Simulation summary

At the r²SCAN with HSE06 band edges level, a Ca-on-La antisite defect in rhombohedral Ca<sub>2</sub>LaNbO<sub>6</sub> (space group R3) (in the growth limit that most favours this defect) shows a formation energy with Fermi level at valence band top (charge 0) of 0.94 eV and a formation energy with Fermi level at valence band top (charge -1) of 1.95 eV.
According to r²SCAN with HSE06 band edges, vanadium at the Nb position in double perovskite Sr<sub>2</sub>DyNbO<sub>6</sub> (in the growth limit that most favours this defect) (remark: further charges may be stable) has a formation energy with Fermi level at valence band top (charge +1) of 0.31 eV, a formation energy with Fermi level at valence band top (charge 0) of 1.30 eV, a formation energy with Fermi level at valence band top (charge -1) of 4.51 eV and a formation energy with Fermi level at valence band top (charge -2) of 8.51 eV.
At the r²SCAN with HSE06 band edges level, Ti at the Nb position in tetragonal rubidium niobate (space group P4mm) (in the growth limit that most favours this defect) shows a formation energy with Fermi level at valence band top (charge 0) of 1.32 eV and a formation energy with Fermi level at valence band top (charge -1) of 1.96 eV.
At the r²SCAN+rVV10 with HSE06 band edges level, Sb at the Sn position in ilmenite TiSnO<sub>3</sub> (in the growth limit that most favours this defect) (remark: further charges may be stable) shows a formation energy with Fermi level at valence band top (charge +1) of 0.12 eV.
At the r²SCAN with HSE06 band edges level, La on Ba's site in Ba2Hf3O8 (space group C2/m) (in the growth that favours it most) (remark: further charges may be stable) shows a formation energy with Fermi level at valence band top (charge +1) of -4.46 eV and a formation energy with Fermi level at valence band top (charge -1) of 6.22 eV.
According to r²SCAN with HSE06 band edges, vanadium at the Mg position in orthorhombic MgScGaO<sub>4</sub> (space group Imma) (in the growth limit that most favours this defect) has a formation energy with Fermi level at valence band top (charge +3) of -6.51 eV, a formation energy with Fermi level at valence band top (charge +2) of -5.55 eV, a formation energy with Fermi level at valence band top (charge +1) of -3.36 eV, a formation energy with Fermi level at valence band top (charge 0) of 0.29 eV and a formation energy with Fermi level at valence band top (charge -1) of 5.77 eV.
At the r²SCAN with HSE06 band edges level, a Bi-on-La antisite defect in monoclinic LaBiO<sub>4</sub> (space group C2/c) (reservoirs: phases into which the host would decompose) shows a formation energy with Fermi level at valence band top (charge 0) of 0.13 eV.
According to r²SCAN with HSE06 band edges, Cr at the Ge position in orthorhombic BeGeN<sub>2</sub> (space group Pna2<sub>1</sub>) (reservoirs: phases into which the host would decompose) has a formation energy with Fermi level at valence band top (charge +2) of -0.54 eV and a formation energy with Fermi level at valence band top (charge +1) of 0.02 eV.
According to r²SCAN with HSE06 band edges, Pb at the Bi position in rhombohedral Bi<sub>3</sub>InO<sub>6</sub> (space group R-3) (in the growth limit that most favours this defect) has a formation energy with Fermi level at valence band top (charge +1) of -0.46 eV.
According to r²SCAN with HSE06 band edges, N at the O position in CaFe2O4-type strontium yttrium oxide (4c position, (x, y, z) = (0.29, 0.25, 0.82), growth chemical potentials minimizing the defect's E<sub>form</sub>) (remark: further charges may be stable) has a formation energy with Fermi level at valence band top (charge +1) of 1.05 eV.
According to r²SCAN with HSE06 band edges, Sc at the Hf position in orthorhombic-I hafnia (in the growth limit that most favours this defect) has a formation energy with Fermi level at valence band top (charge +1) of 0.74 eV, a formation energy with Fermi level at valence band top (charge 0) of 1.64 eV and a formation energy with Fermi level at valence band top (charge -1) of 2.63 eV.
At the r²SCAN with HSE06 band edges level, Ti at the Nb position in ilmenite LN (in the growth limit that most favours this defect) shows a formation energy with Fermi level at valence band top (charge 0) of 2.11 eV and a formation energy with Fermi level at valence band top (charge -1) of 3.26 eV.
At the r²SCAN with HSE06 band edges level, vanadium at the Y position in tetragonal YBi(PO<sub>4</sub>)<sub>2</sub> (space group I-4m2) (in the growth limit that most favours this defect) (remark: further charges may be stable) shows a formation energy with Fermi level at valence band top (charge +2) of 0.11 eV, a formation energy with Fermi level at valence band top (charge +1) of 0.26 eV, a formation energy with Fermi level at valence band top (charge 0) of 1.54 eV, a formation energy with Fermi level at valence band top (charge -1) of 4.52 eV, a formation energy with Fermi level at valence band top (charge -2) of 10.37 eV and a formation energy with Fermi level at valence band top (charge -3) of 15.69 eV.
At the r²SCAN with HSE06 band edges level, N at the O position in monoclinic vanadium(V) oxide (space group Cc) (Wyckoff position 4a at (0.33, 0.5, 0.32), chemical potentials most favourable to the defect) shows a formation energy with Fermi level at valence band top (charge +2) of 0.36 eV.
At the r²SCAN with HSE06 band edges level, N on O's site in La2MgGeO6 (space group R-3) (in the growth that favours it most) shows a formation energy with Fermi level at valence band top (charge +2) of 0.23 eV.
According to r²SCAN with HSE06 band edges, Gd at the Sc position in rhombohedral Sc<sub>6</sub>MoO<sub>12</sub> (space group R-3) (in the growth limit that most favours this defect) (remark: further charges may be stable) has a formation energy with Fermi level at valence band top (charge 0) of 0.80 eV.
At the r²SCAN with HSE06 band edges level, Nb at the Ti position in tetragonal STO (space group P4mm) (in the growth limit that most favours this defect) (remark: further charges may be stable; By its imaginary polar vibration the perfect crystal would distort at 0 K, and these numbers are for the undistorted form) shows a formation energy with Fermi level at valence band top (charge +1) of -3.17 eV and a formation energy with Fermi level at valence band top (charge 0) of 0.18 eV.
According to r²SCAN with HSE06 band edges, La on Ba's site in Ba3SiO5 (space group I4/mcm) (site 8h at 0.18 0.68 0, in the growth that favours it most) (remark: further charges may be stable) has a formation energy with Fermi level at valence band top (charge +1) of -2.75 eV.
According to r²SCAN with HSE06 band edges, N at the O position in triclinic Ca<sub>2</sub>TiSnSi<sub>2</sub>O<sub>10</sub> (space group P-1) (Wyckoff position 2i (0.1, 0.68, 0.87), at the chemical potential limit that most favours the defect) has a formation energy with Fermi level at valence band top (charge +2) of -0.04 eV.
According to r²SCAN with HSE06 band edges, N on O's site in TiSn3O8 (space group Immm) (site 4h at 0 0.2 0.5, in the growth that favours it most) has a formation energy with Fermi level at valence band top (charge +3) of 0.70 eV.
According to r²SCAN with HSE06 band edges, an In self-interstitial in pyrochlore indium germanate (in the growth limit that most favours this defect) (remark: further charges may be stable) has a formation energy with Fermi level at valence band top (charge +3) of -3.12 eV.
At the r²SCAN with HSE06 band edges level, Nb at the Ti position in monoclinic SrTiSiO<sub>5</sub> (space group C2/c) (in the growth limit that most favours this defect) (remark: further charges may be stable) shows a formation energy with Fermi level at valence band top (charge +1) of -3.81 eV and a formation energy with Fermi level at valence band top (charge 0) of -0.07 eV.
According to r²SCAN with HSE06 band edges, F at the O position in trigonal magnesium orthosilicate (space group P-3m1) (Wyckoff position 6i (0.19, 0.81, 0.22), at the chemical potential limit that most favours the defect) has a formation energy with Fermi level at valence band top (charge +1) of -2.65 eV, a formation energy with Fermi level at valence band top (charge 0) of 2.65 eV and a formation energy with Fermi level at valence band top (charge -1) of 7.72 eV.
According to r²SCAN with HSE06 band edges, Nb at the Si position in alpha-silicon nitride (6c position, (x, y, z) = (0.08, 0.51, 0), growth chemical potentials minimizing the defect's E<sub>form</sub>) has a formation energy with Fermi level at valence band top (charge +1) of -0.26 eV, a formation energy with Fermi level at valence band top (charge 0) of 2.81 eV, a formation energy with Fermi level at valence band top (charge -1) of 6.88 eV, a formation energy with Fermi level at valence band top (charge -2) of 12.72 eV and a formation energy with Fermi level at valence band top (charge -3) of 18.01 eV.
At the r²SCAN with HSE06 band edges level, an O self-interstitial in orthorhombic strontium orthostannate (space group Cmce) (in the growth limit that most favours this defect) (remark: further charges may be stable) shows a formation energy with Fermi level at valence band top (charge +2) of 0.58 eV and a formation energy with Fermi level at valence band top (charge +1) of 0.60 eV.
According to r²SCAN with HSE06 band edges, Mn at the Cd position in orthorhombic CdBeS<sub>2</sub> (space group Pna2<sub>1</sub>) (in the growth limit that most favours this defect) (remark: further charges may be stable) has a formation energy with Fermi level at valence band top (charge 0) of 0.10 eV.
According to r²SCAN with HSE06 band edges, O at the N position in trigonal Hf<sub>2</sub>N<sub>2</sub>S (space group P-3m1) (in the growth limit that most favours this defect) (remark: further charges may be stable) has a formation energy with Fermi level at valence band top (charge +1) of -1.47 eV and a formation energy with Fermi level at valence band top (charge 0) of 0.28 eV.
At the r²SCAN with HSE06 band edges level, an O-on-F antisite defect in orthorhombic yttrium oxyfluoride (space group Pnma) (in the growth limit that most favours this defect) shows a formation energy with Fermi level at valence band top (charge 0) of 1.49 eV and a formation energy with Fermi level at valence band top (charge -1) of 2.79 eV.
At the r²SCAN with HSE06 band edges level, Sb at the Sn position in tetragonal Ba<sub>4</sub>Sn<sub>3</sub>O<sub>10</sub> (space group I4/mmm) (lattice site 4e (0, 0, 0.14), growth environment where the defect forms most readily) (remark: further charges may be stable) shows a formation energy with Fermi level at valence band top (charge 0) of 0.23 eV.
According to r²SCAN+rVV10 with HSE06 band edges, interstitial Bi in BiInTe2 (space group R3m) (in the growth that favours it most) (remark: further charges may be stable; The perfect crystal gains by a distortion that a defect or a carrier set off in another calculation, so it is probably unstable at 0 K, and these numbers are for the undistorted form) has a formation energy with Fermi level at valence band top (charge +1) of 0.53 eV and a formation energy with Fermi level at valence band top (charge 0) of 0.68 eV.
At the r²SCAN with HSE06 band edges level, the Na interstitial in tetragonal perovskite BTO (in the growth limit that most favours this defect) (remark: By its imaginary polar vibration the perfect crystal would distort at 0 K, and these numbers are for the undistorted form) shows a formation energy with Fermi level at valence band top (charge +1) of -0.23 eV.
According to r²SCAN with HSE06 band edges, Re at the Ta position in B-tantala (in the growth limit that most favours this defect) has a formation energy with Fermi level at valence band top (charge +2) of -4.54 eV, a formation energy with Fermi level at valence band top (charge +1) of -1.96 eV, a formation energy with Fermi level at valence band top (charge 0) of 0.97 eV, a formation energy with Fermi level at valence band top (charge -1) of 4.11 eV, a formation energy with Fermi level at valence band top (charge -2) of 8.36 eV and a formation energy with Fermi level at valence band top (charge -3) of 12.79 eV.